Simulation summary

With DFT-r2SCAN, we obtain for Br4 P4 Sn7 (No. 12) a formation energy of -0.29 eV/atom.
With DFT-r2SCAN, we obtain for dysprosium oxysulfate (No. 15) a formation energy of -2.98 eV/atom.
Calculations on B1 C2 P1 Th1 (No. 5) with DFT-r2SCAN yield a formation energy of -0.60 eV/atom.
With r2SCAN+rVV10, we obtain for K2PdTe2 (Immm) a formation energy of -0.93 eV/atom.
With DFT-r2SCAN, we obtain for Be2SnS4 (I-4) a formation energy of -0.84 eV/atom.
With DFT-r2SCAN, we obtain for C3 Nb1 Zr2 (No. 164) a formation energy of -0.90 eV/atom.
Calculations on ScGa2O3(BO3) (P21/m) with DFT-PBEsol yield a formation energy of -2.48 eV/atom.
With r2SCAN+rVV10, we obtain for Mg1 Na5 Sb1 Sn1 (No. 160) a formation energy of -0.39 eV/atom.
Calculations on Be1 Br3 Rb1 (No. 71) with r2SCAN+rVV10 yield a formation energy of -1.53 eV/atom.
Calculations on Sb2 Se2 Te1 (No. 8) with rev-vdW-DF2 yield a formation energy of -0.20 eV/atom.
With r2SCAN+rVV10, we obtain for F4 Pb1 Pt1 (No. 140) a formation energy of -1.88 eV/atom.
Calculations on Li1 Pd1 Pt1 Zn1 (No. 216) with DFT-r2SCAN yield a formation energy of -0.62 eV/atom.
With r2SCANh, we obtain for BaVO3F (Pnma) a formation energy of -3.15 eV/atom.
Calculations on Rb2Be2O3 (P21/c) with r2SCAN+rVV10 yield a formation energy of -2.27 eV/atom.
Calculations on inverse perovskite lithium barium hydride with DFT-r2SCAN yield a formation energy of -0.63 eV/atom.
Calculations on CoSbSe (Pmn21) with r2SCAN+rVV10 yield a formation energy of -0.33 eV/atom.